First-principles data

At the r2SCAN level, an O atom (bonded to 3 In; 3.11 Å from the defect) (the lower in shift of 2 such) at an O vacancy with one H 2.6 Å away (charge -1; as H on metal; the missing O was bonded to 1 In, 1 Ga and 1 Zn; the metals nearest to the vacant site are In at 1.5 Å, Ga at 1.6 Å, Ga at 2.6 Å, Ga at 3.5 Å and Ga at 3.6 Å) in InGaZnO₄ (amorphous) (remark: not checked against measurements; a learned potential made the glass; the structure isn't a minimum in HSE06; metals trap two of the electrons, and in HSE06 such forms are almost never as stable as charge +1; without the cell's charged background, about 0.2 eV higher per unit of positive charge; with the core hole its sign may differ) shows an initial-state chemical shift of the O 1s binding energy from its mean in the defect-free film of -0.59 eV and an initial-state chemical shift of the O 1s XPS binding energy from the same atom's defect-free value of -0.21 eV.

According to harmonic transition-state theory on optB88-vdW//rev-vdW-DF2, the elementary step Ir(CH₂CHCH₂)* + * → Ir(CH₂CHCH)* + H* on Ir(100) (remark: the same calculation in rev-vdW-DF2 missed its lab check on barriers) has a log₁₀ of the forward rate constant k_f (s⁻¹) at 200 °C of 9.7, a log₁₀ of the forward rate constant k_f (s⁻¹) at 300 °C of 10.3, a log₁₀ of the forward rate constant k_f (s⁻¹) at 400 °C of 10.7 and a log10 k_b (s⁻¹ per site, unit coverages) at 300 °C of 7.7.